Simulation summary

Compound, Space group, System, Theory, Defect formation energy [eV]
cubic NiHfGe, "F-43m, cubic", "neutral V(Ni), 24-atom simulation cell, with respect to the elemental phases", PBEsol, 1.73
Zr3MnAl3Si2, P-62m, "neutral Zr vacancy, 27-atom cell, from the pure elements", r²SCAN+rVV10, 2.49